Relaxed structures from a DFT study of these cases:
- a 2-atom Al cluster on monolayer MoSe2
- a single Al adatom on monolayer MoSe2
- a 3-atom Al cluster on monolayer MoSe2
- a 4-atom Al cluster on monolayer MoSe2
- a 5-atom Al cluster on monolayer MoSe2
- a 6-atom Al cluster on monolayer MoSe2

They can include metastable forms and reference structures, such as a clean host or a free molecule. Learned potentials proposed many of the starting structures, and made any amorphous part.

A slab (Al6Mo16Se32), relaxed in rev-vdW-DF2:
54
Lattice="13.2148 0 0 6.6074 11.4444 0 0 0 21.7994" pbc="T T F"
Se 1.655 0.952 1.992
Se 4.952 0.953 1.981
Se 8.261 0.953 1.975
Se 11.56 0.952 1.992
Se 3.301 3.815 1.979
Se 6.608 3.812 1.972
Se 9.912 3.812 1.979
Se 13.215 3.818 1.991
Se 4.953 6.677 1.972
Se 8.261 6.677 1.972
Se 11.566 6.674 1.982
Se 14.865 6.675 1.975
Se 6.609 9.539 1.979
Se 9.911 9.539 1.975
Se 13.215 9.537 2.009
Se 16.519 9.54 1.982
Mo 4.957 2.868 3.647
Mo 8.257 2.861 3.648
Mo 3.304 5.723 3.647
Mo 6.607 5.722 3.643
Mo 9.905 5.72 3.647
Mo 4.961 8.58 3.647
Mo 8.26 8.581 3.647
Mo 6.612 0.021 3.655
Mo 9.9 0 3.66
Mo 1.657 2.863 3.66
Mo 11.559 2.864 3.66
Mo 13.22 5.731 3.659
Mo 11.543 8.577 3.655
Mo 14.882 8.57 3.655
Mo 6.607 11.439 3.66
Mo 9.917 11.435 3.659
Se 1.655 0.952 5.333
Se 4.962 0.954 5.331
Se 8.252 0.956 5.339
Se 11.56 0.953 5.333
Se 3.309 3.821 5.327
Se 6.608 3.823 5.322
Se 9.904 3.816 5.327
Se 13.215 3.818 5.333
Se 4.962 6.672 5.322
Se 8.252 6.673 5.322
Se 11.56 6.682 5.332
Se 14.872 6.681 5.338
Se 6.61 9.53 5.327
Se 9.913 9.529 5.338
Se 16.515 9.531 5.332
Se 13.214 9.537 5.416
Al 13.049 7.788 7.649
Al 11.781 10.566 7.639
Al 14.821 10.269 7.659
Al 14.507 8.597 9.622
Al 11.724 8.888 9.6
Al 13.369 11.155 9.606
